Computed values

| Formula | Symmetry | Case | Functional | Result |
|---|---|---|---|---|
| LiAlSi2O6 | C222 | neutral Al interstitial, 40-atom cell | optB88-vdW | total spin magnetic moment of the cell 1 μ_B; highest spin magnetic moment among all atomic sites 0.098 μ_B |
| In4Se3S | P-6m2 | Bi substituting for Se (site 2 of 3), 1 in 18 | rVV10 | calculated energy gap between occupied and unoccupied states 0.000 eV |